First-principles data

Q: What does r²SCAN give for K_i in amorphous Ta$_{2}$O$_{5}$ (net charge +1, mean of the cells) (remark: a learned potential made the glass)?
A: The Bader charge of K (at the transition state of migration) is 0.83 e, the net spin moment (at the transition state of migration) is 0 μB, the distance from K to its nearest atom (at the transition state of migration) is 2.39 Å and the strain energy of the glass (at the transition state of migration) is 1.79 eV.

Q: What does harmonic transition-state theory on optB88-vdW//rev-vdW-DF2 give for decomposition of adsorbed CC(O)O to adsorbed CO$_{2}$ and adsorbed atomic carbon on the Mo(321) surface (remark: the same calculation in rev-vdW-DF2 missed its lab check on barriers; the saddle has no imaginary mode on a rigid slab; the barrier may be too low, as DFT didn't follow the whole path)?
A: The log10 of the forward rate constant in s⁻¹ (200 °C) is 3.3, the log10 of the forward rate constant in s⁻¹ (300 °C) is 5.0, the log10 of the forward rate constant in s⁻¹ (400 °C) is 6.2 and the log10 of the backward rate constant in s⁻¹ (300 °C, per site at unit coverages) is 4.7.

Task: estimate the DD-PBE0 on HSE06 geometries result for a P atom occupying a Si lattice site (PSi) in sinoite (disilicon dinitride oxide) (charge -2, spin 1/2, about C1 symmetry, nucleus: Si with 1 O at 1.63 Å and 3 N at 1.72 to 1.76 Å, 3.13 Å from the atom with the most spin) (remark: this charge is never the stable one).
Answer: net spin on the atom (in its Voronoi cell) 0.006 electrons

Task: estimate the transition-state theory with Eckart tunneling on CCSD(T)//ωB97X-D3(BJ) result for the addition reaction MoO$_{2}$I$_{2}$ + HCl → MoO(OH)ClI$_{2}$ in the gas phase (remark: not checked against measurements; part of the path wasn't followed, so the barrier may be higher; may be far slower at low pressure; its basis overbinds saddles with such heavy atoms, so the barrier is probably too low).
Answer: log10 of the rate constant in cm³ molecule⁻¹ s⁻¹ (100 °C, high-pressure limit) -22.4, log10 of the rate constant in cm³ molecule⁻¹ s⁻¹ (200 °C, high-pressure limit) -20.6, log10 of the rate constant in cm³ molecule⁻¹ s⁻¹ (300 °C, high-pressure limit) -19.3 and log10 of the rate constant in cm³ molecule⁻¹ s⁻¹ (400 °C, high-pressure limit) -18.4